Calculated properties

r2SCAN run on monoclinic ZrO2 (space group P21/c), Si on Zr's site next to a vacancy of O, charge 0, on the O site with 3 Zr at 2.05 to 2.16 Å, atom: Si with 3 O at 1.69 to 1.80 Å, part of the defect finished: ground-state Bader charge of Si = 1.87 e